DFT results

rhombohedral K4ZnAsP in R3m | r²SCAN+D3(BJ) (remark: doubtful: it includes the strain energy of another functional's geometry) | energy of mixing from K4ZnAs2 and K4ZnP2 in the R-3m structure 0.797 meV/atom
AuPdSn2 intermetallic, (11-20)-cut slab, about 8 Å thick, with Ag for the outermost Sn | GGA-PBE | mean distance to the nearest neighbour 2.759 Å | height between the outermost atoms 6.493 Å | distance from a replaced site to the nearest atom of the rest of the film 2.804 Å
AgCuIn2S4 in I-4, (100) surface, 5.6 Å film | MACE-MPA-0 (machine-learned potential) | surface energy 0.68 J/m²
Ag3TaS2Te2 in Cmm2 | GGA-PBE | formation energy -0.39 eV per atom
monoclinic Nb2SeS3Br4 in Cm, 2D sheet, 1 layer | r²SCAN+rVV10 (remark: doubtful: it includes the strain energy of another functional's geometry) | formation energy -1.05 eV per atom
1T-titanium(IV) selenide, La_{Ti}, 1 in 9 | r²SCAN+D3(BJ) | lattice constant a 3.644 Å | lattice constant c 5.962 Å | mean distance from the doped site to its 6 nearest neighbours 2.895 Å | change in volume per atom 4.843 %
Mg2TiGeO6 in R3, Si substituting for Ge, 1 in 4 | vdW-DF | calculated widest gap near the Fermi level 3.310 eV | calculated gap between filled and empty levels 3.310 eV
orthorhombic barium metatitanate, neutral F_{i}, 30-atom cell | GGA-PBE | largest shift of a host atom 1.396 Å
orthorhombic ordered Sn0.25Ge0.125Si0.625 in Cmm2, neutral Si_{Sn}, 32-atom cell, from the pure elements | vdW-DF-cx (remark: doubtful: it includes the strain energy of another functional's geometry) | formation energy -0.32 eV
orthorhombic NiCuAl intermetallic in Imm2 | PET-OMat-S (machine-learned potential) | volume 12.1 Å³ per atom
orthorhombic CuBiSCl2 in Cmcm, neutral Bi_{i}, 30-atom cell | DFT-LDA (remark: doubtful) | net spin moment of the cell 0.000 μB | largest spin moment on one atom 0.000 μB
trigonal yttrium aluminum germanide YAl2Ge2 in P-3m1, Si_{Ge}, 1 in 12 | PET-MAD-S 1.6 (machine-learned potential) | substitution energy 0.20 eV